When BaTiRhP2 (space group F222) is calculated with r2SCAN, the DOS near EF (about ±0.4 eV) is 0.430 states/eV per atom.